Simulation summary

With RPBE, we obtain for one Ni adatom on the Cu(111) surface biaxially compressed by 1.5% (remark: not checked against measurements; functionals disagree on its spin) an adatom migration barrier for hopping in the most favourable direction of 0.035 eV. With DFT-PBEsol, we obtain for a single Al adatom on Ti(0001) under 1.5% of biaxial tension (remark: not checked against measurements) an adatom migration barrier for hopping in the most favourable direction of 0.070 eV. With RPBE, we obtain for a single S adatom on Ni(100) (remark: the same calculation in r2SCAN+rVV10 missed its lab check on barriers) an adatom migration barrier for hopping in the most favourable direction of 1.062 eV. Calculations on an individual B atom on the (110) surface of W with r2SCAN+rVV10 (remark: this method missed its lab check on barriers) yield an adatom migration barrier for hopping in the most favourable direction of 1.192 eV. Calculations on the Co adatom on pseudomorphic 2 ML Pt/Ru(0001) with RPBE (remark: not checked against measurements; the adatom is metastable, as it's lower once it enters or rearranges the surface; the added element's arrangement is assumed) yield an adatom migration barrier for hopping in the most favourable direction of 0.170 eV. With rev-vdW-DF2, we obtain for an isolated Au adatom on fully H-terminated diamond(111), one H per top C atom (remark: the same calculation in r2SCAN+rVV10 missed its lab check on barriers; a barrier under about 0.01 eV isn't resolved) an adatom migration barrier for hopping in the most favourable direction of 0.007 eV. Calculations on a single Si adatom on monolayer MoTe2 with HSE06//r2SCAN+rVV10 (remark: the same calculation in r2SCAN+rVV10 missed its lab check on barriers; functionals disagree on its spin) yield an adatom migration barrier for hopping in the most favourable direction of 0.091 eV. Calculations on the W adatom on pseudomorphic 2 ML Ru/Pt(111) with r2SCAN+rVV10 (remark: not checked against measurements; the program warned about an electronic state; the added element's arrangement is assumed) yield an adatom migration barrier for hopping in the most favourable direction of 0.656 eV. Calculations on a single Ga adatom on bare TiN(111), ending in Ti with RPBE (remark: the same calculation in r2SCAN+rVV10 missed its lab check on barriers; the program warned about an electronic state; the slab's magnetism may be an artefact) yield an adatom migration barrier for hopping in the most favourable direction of 0.181 eV. With DFT-PBEsol, we obtain for a lone Mo adatom on the Ru-alloyed Al(111) surface, with Ru in 25% of top-layer sites (remark: not checked against measurements; a lower route may have been missed; a lower site may have been missed; the adatom is metastable, as it's lower once it enters or rearranges the surface; the adatom is partly embedded, or the surface buckles under it; functionals disagree on its spin; the added element's arrangement is assumed) an adatom migration barrier for hopping in the most favourable direction of 2.651 eV and an energy barrier for the exchange mechanism with a surface atom of 0.181 eV. Calculations on a single N adatom on bare CoSi2(111), ending in a Si-Co-Si trilayer with RPBE (remark: the same calculation in r2SCAN+rVV10 missed its lab check on barriers) yield an adatom migration barrier for hopping in the most favourable direction of 0.554 eV. With DFT-PBEsol, we obtain for a single Al adatom on clean InAs(110) (remark: the same calculation in r2SCAN+rVV10 missed its lab check on barriers; the adatom is metastable, as it's lower once it enters or rearranges the surface) an adatom migration barrier for hopping in the most favourable direction of 0.534 eV and an adatom migration barrier for hopping in the second most favourable direction of 0.886 eV. Calculations on an individual Ti atom on the (100) surface of Nb with r2SCAN+rVV10 (remark: this method missed its lab check on barriers; the program warned about an electronic state; functionals disagree on its spin) yield an adatom migration barrier for hopping in the most favourable direction of 0.533 eV. With RPBE, we obtain for one Ta adatom on the Rh(111) surface biaxially compressed by 1.5% (remark: not checked against measurements) an adatom migration barrier for hopping in the most favourable direction of 0.368 eV. With rev-vdW-DF2, we obtain for an individual sulfur atom on otherwise adsorbate-free NiSi(010) (Pnma indexing, smallest lattice constant b) (remark: the same calculation in r2SCAN+rVV10 missed its lab check on barriers; probably depends on the cell's size; the thin slab distorts; the surface is metastable, as it has a lower form) an adatom migration barrier for hopping in the most favourable direction of 0.625 eV and an adatom migration barrier for hopping in the second most favourable direction of 1.317 eV. Calculations on a single Ga adatom on monolayer MoSe2 with r2SCAN+rVV10 (remark: this method missed its lab check on barriers; the program warned about an electronic state; may depend on the cell and k-mesh) yield an adatom migration barrier for hopping in the most favourable direction of 0.148 eV. Calculations on a single In adatom on bare ZrN(100) with r2SCAN+rVV10 (remark: this method missed its lab check on barriers; the program warned about an electronic state) yield an adatom migration barrier for hopping in the most favourable direction of 0.662 eV. With r2SCAN+rVV10, we obtain for a lone Co adatom on the Au-alloyed Ta(110) surface, with Au in 25% of top-layer sites (remark: not checked against measurements; the added element's arrangement is assumed) an adatom migration barrier for hopping in the most favourable direction of 0.846 eV and an energy barrier for the exchange mechanism with a surface atom of 0.933 eV. With RPBE, we obtain for an individual Pt atom on the (100) surface of Mo (remark: the same calculation in r2SCAN+rVV10 missed its lab check on barriers) an adatom migration barrier for hopping in the most favourable direction of 0.695 eV and an adatom migration barrier for hopping in the second most favourable direction of 0.727 eV. Calculations on a single F adatom on monolayer WS2 with DFT-PBEsol (remark: the same calculation in r2SCAN+rVV10 missed its lab check on barriers) yield an adatom migration barrier for hopping in the most favourable direction of 0.436 eV. Calculations on one P adatom on the clean monoclinic HfO2(-111) surface with HSE06//r2SCAN+rVV10 (remark: the same calculation in r2SCAN+rVV10 missed its lab check on barriers) yield an adatom migration barrier for hopping in the most favourable direction of 1.487 eV and an adatom migration barrier for hopping in the second most favourable direction of 1.733 eV. With HSE06//r2SCAN+rVV10, we obtain for a single Au adatom on monolayer h-BN under 1.5% of biaxial tension (remark: the same calculation in r2SCAN+rVV10 missed its lab check on barriers) an adatom migration barrier for hopping in the most favourable direction of 0.028 eV. Calculations on an individual Ir atom on the (100) surface of Ag with r2SCAN+rVV10 (remark: this method missed its lab check on barriers; functionals disagree on its spin) yield an adatom migration barrier for hopping in the most favourable direction of 1.077 eV and an energy barrier for the exchange mechanism with a surface atom of 0.388 eV. With rev-vdW-DF2, we obtain for a single Zn adatom on bare tetragonal W2N(001), of the β-Mo2N type (remark: the same calculation in r2SCAN+rVV10 missed its lab check on barriers; a lower route may have been missed; the surface is metastable, as it has a lower form) an adatom migration barrier for hopping in the most favourable direction of 0.763 eV and an adatom migration barrier for hopping in the second most favourable direction of 0.791 eV.